DFT results

transition-state theory on rev-vdW-DF2//r2SCAN+rVV10 predicts that the reaction SiMe(NMe2)3 → C7H20N3Si* + H* (by C-H scission; SiMe(NMe2)3 = tris(dimethylamino)(methyl)silane) on bare Cu(111) surface (surface cell area 0.88 nm², p = 10 Pa) (remark: this method missed its lab check on sticking probabilities; assumes that the H is carried off) has a lg(r_net / s⁻¹) per site, competing pathways excluded, T = 150 °C of -2.5, a lg(r_net / s⁻¹) per site, competing pathways excluded, T = 250 °C of -2.4, a lg(r_net / s⁻¹) per site, competing pathways excluded, T = 350 °C of -2.2 and a lg(r_net / s⁻¹) per site, competing pathways excluded, T = 450 °C of -2.1.
transition-state theory on ωB97M-V//r2SCAN+rVV10 predicts that the reaction OH* + Si(nBu)(OH)3 → C4H11O3Si* + H2O (Si(nBu)(OH)3 = butyltrihydroxysilane) on amorphous SiO2 with 4.1 OH per 100 Å² of surface (surface cell area 1.45 nm², p = 10 Pa) (remark: r2SCAN+rVV10 missed its lab check on sticking probabilities; one patch of a glass that a learned potential made; the adsorbed and transition states count from slightly different forms of the surface; the reference surface relaxed to a lower form; the slab has a lower form; with estimated vibrations) has a lg(r_net / s⁻¹) per site, competing pathways excluded, T = 150 °C of -3.9, a lg(r_net / s⁻¹) per site, competing pathways excluded, T = 250 °C of -3.6, a lg(r_net / s⁻¹) per site, competing pathways excluded, T = 350 °C of -3.5 and a lg(r_net / s⁻¹) per site, competing pathways excluded, T = 450 °C of -3.4.